| formula | case | method | remark | result |
|---|---|---|---|---|
| Q³ α-cristobalite SiO2(101) surface (4.9 SiOH nm⁻²) | band of the rock of CH2 bonded to C and N (mixed with the rock of CH3 bonded to C; 2 modes per cell) at the reacting site after the step O-H* + SiMe3(NEt2) → O-SiMe2(NEt2)* + CH4, A_cell = 1.6 nm² | PBEsol | such values missed their lab check in r2SCAN+rVV10; the product may have lower forms | mean harmonic wavenumber weighted by IR intensity 768 1/cm |
| bare Mo(110) | band of the antisymmetric C-H stretch of CH3 bonded to Al and Mo (one mode per cell) at the reacting site after the step AlMe3 → AlMe2* + Me*, 1.1 nm² cell | PBEsol | such values missed their lab check in r2SCAN+rVV10; the product may have lower forms | ν̃_harm 3023 1/cm |
| bare Si(001) slab with the (2×1) reconstruction | band of the bend of SiH bonded to Ge and two Si (2 modes per cell) at the reacting site after the step SiHCl3(g) → SiCl3* + H* (at the two atoms of one dimer (bare Si and bare Ge)), A_cell = 2.4 nm² | r²SCAN+rVV10 | the product may have lower forms | mean harmonic wavenumber weighted by IR intensity 616 1/cm; harmonic band position after H → D exchange 458 1/cm |
| Ru(0001), with a quarter layer of O in hcp hollows (2×2) | band of the symmetric N-C stretch of CH3 bonded to N (4 modes per cell) at the reacting site after the step Hf(NMe2)4 → Hf(NMe2)3* + NMe2*, 1.0 nm² cell | r²SCAN+rVV10 | such values missed their lab check in r2SCAN+rVV10; the product may have lower forms | mean harmonic wavenumber weighted by IR intensity 973 1/cm; harmonic band position after H → D exchange 840 1/cm |